## SnNbS2Se2 in P3m1, No. 156
rVV10 results
calculated band gap: 0.00 eV

## BaCaZr2O6 in P4/mmm, No. 123, lattice fixed to that of BaSrZr2O6
RPBE results
calculated band gap: 3.31 eV